Calculated properties

PBEsol run on InZr4N3 [P6_3/mmc, #194] finished: formation energy from the elements = -1.59 eV atom⁻¹
r²SCAN+U run on NaV3O7 [C2, #5] finished: formation energy from the elements = -2.43 eV atom⁻¹
r2SCAN run on SrRh4As2 [P4_2/mnm, #136] finished: formation energy from the elements = -0.65 eV atom⁻¹
HSE06 run on CsTmCdTe3 [Cmcm, #63] finished: formation energy from the elements = -1.25 eV atom⁻¹
r2SCAN run on Ti2WIn [P4/mmm, #123] finished: formation energy from the elements = -0.22 eV atom⁻¹
r²SCAN+rVV10 run on C6N4S2Cl2 [P21/c] finished: formation energy from the elements = 0.15 eV atom⁻¹
r2SCAN run on alpha-CaF2 finished: formation energy from the elements = -4.25 eV atom⁻¹; vs measured: formation enthalpy = -1219.6 kJ/mol, or -4.2134 eV/atom (fluorite, 298.15 K)
r2SCAN run on delta-WN finished: formation energy from the elements = -0.15 eV atom⁻¹; vs measured: formation enthalpy = -24.5 kJ/mol (δ, WC-type, 298 K)
r2SCAN run on Ti6GaSb [Pm-3, #200] finished: formation energy from the elements = -0.38 eV atom⁻¹
r2SCAN run on La8Pt17Sb14 [I4cm, #108] finished: formation energy from the elements = -1.00 eV atom⁻¹
r2SCAN run on HgCr2S4 [Fd-3m] finished: formation energy from the elements = -0.85 eV atom⁻¹
r2SCAN run on Ca2SF2 [P-3m1, #164] finished: formation energy from the elements = -3.50 eV atom⁻¹
r²SCAN+U run on bonaccordite (Ni2FeO2(BO3)) finished: formation energy from the elements = -1.80 eV atom⁻¹
r2SCAN run on Nb12O29 [C2/m, #12] finished: formation energy from the elements = -2.88 eV atom⁻¹
r2SCAN run on Zr6O2N [P-31m, #162] finished: formation energy from the elements = -1.73 eV atom⁻¹
r2SCAN run on Re3B [C2/m, #12], nonmagnetic calculation finished: formation energy from the elements = -0.23 eV atom⁻¹
r²SCAN+U run on Ba7Ti20IrO36 [P1, #1] finished: formation energy from the elements = -2.93 eV atom⁻¹
r2SCAN run on BiMn2O6 [P-31m] finished: formation energy from the elements = -1.74 eV atom⁻¹
optB86b-vdW run on SbS2 [C2/m, #12] finished: formation energy from the elements = -0.26 eV atom⁻¹
r2SCAN run on Nd2Si2O7 [P2_1/c, #14] finished: formation energy from the elements = -3.45 eV atom⁻¹
r2SCAN run on BaGa2As2 [P2/m] finished: formation energy from the elements = -0.79 eV atom⁻¹
r²SCANh run on BeCdGe2P4 [I-4, #82] finished: formation energy from the elements = -0.22 eV atom⁻¹
r2SCAN run on PtAlGe [F-43m, #216] finished: formation energy from the elements = -0.69 eV atom⁻¹
r²SCAN+rVV10 run on CaLaN4 [C2, #5] finished: formation energy from the elements = -0.90 eV atom⁻¹